Crystal & Symmetry & System & Theory & Remark & Result \\
\hline
NaNd2IrO6 & P2_1/c, monoclinic & (001) face, terminated by 2 O, with NaIr beneath, from the bulk band edges & r2SCAN meta-GGA & 4f levels left out & electron affinity 4.61 eV \\
ordered Ba1.5Sr0.5ZnWO6 & R3m, rhombohedral & vanadium-on-zinc substitution, at (0, 0, 0.12), Wyckoff 3a & r2SCAN with HSE06 band edges & further charges may be stable & full width at half maximum of the emission band at 300 K for hole capture at charge +2 0.73 eV \\
Fe0.75In1.25O3 & R-3c, rhombohedral & random solid solution & r2SCAN+U & - & V/N 11.8 Å³/atom \\
zinc-blende AlAs & - & diffusion of interstitial cobalt, 1+ charge state, unpaired electrons: 2 & r2SCAN meta-GGA & - & migration energy for three-dimensional diffusion 0.80 eV \\
Sc2RuAl3 & P6_3/mmc, hexagonal & (10-11) face, Sc-terminated, with Al beneath & r2SCAN meta-GGA & - & electron work function 4.24 eV \\
diamond (C) & - & Si(C)-Sn(C) complex & HSE06 hybrid DFT & - & trap level Et − Ev (+/2+) 1.18 eV; trap depth Ec − Et (+/2+) 4.12 eV; trap level Et − Ev (0/+) 1.39 eV; donor ionization energy (0/+) 3.91 eV \\
SnO1.262S0.738 & P42/mnm & random alloy & r2SCAN meta-GGA & The cell didn't keep the structure that is given, since its atoms moved up to 1.6 Å from their sites, so its values are those of a distorted form & formation enthalpy -1.10 eV atom⁻¹ \\
FePt5 & Cmmm, orthorhombic & (131) face, FePt5-terminated, with FePt5 beneath & r2SCAN meta-GGA & - & out-of-plane displacement of outer platinum atoms (positive away from the slab centre) -0.01 angstrom; out-of-plane displacement of outer iron atoms (positive away from the slab centre) -0.10 angstrom \\